hafnium carbide (Fm-3m, #225), substitutional chromium impurity at the hafnium site (CrHf); RPBE on r²SCAN geometries (remark: not checked against measurements); solution energy (against bulk Cr and bulk Hf): 3.28 eV
amorphous phase of InGaZnO4, reaction Ga-O + H2O → Ga-OH + H-O of one molecule with one Ga-O bond, for one 1.91 Å Ga–O bond chosen for a low-energy transition state, attacked Ga bonded to 5 O, leaving O bonded to 2 Ga and 1 In at 104° and 105° to that bond; transition-state theory on r²SCAN+rVV10 (remark: not checked against measurements; a learned potential made the glass; other bonds change too; the search is unsure in glasses with a metal; includes the molecule's move from another atom, where it may react more easily; a higher saddle may lie on the way; no tunnelling or back reaction); log10 of the rate constant in s⁻¹ (once the molecule is beside the bond, 400 °C): 6.5; log10 of the rate constant in s⁻¹ (once the molecule is beside the bond, 900 °C): 9.4
trinickel silicide (Pm-3m, #221), substitutional rhodium impurity at the silicon site (RhSi); r2SCAN meta-GGA (remark: not checked against measurements); solution energy (against bulk Rh and bulk Si): 3.03 eV
4H-silicon carbide, pair made of a substitutional beryllium impurity at the silicon site and a substitutional vanadium impurity at the silicon site, 4H polytype, charge -2, spin 1/2, on the hexagonal site of Si and the quasi-cubic site of Si, about Cs symmetry, nucleus: Si with 4 C at 1.87 to 1.91 Å, 3.21 Å from the atom with the most spin, mean of 2 alike; DD-PBE0 on HSE06 geometries; net spin on the atom (in its Voronoi cell): 0.009 electrons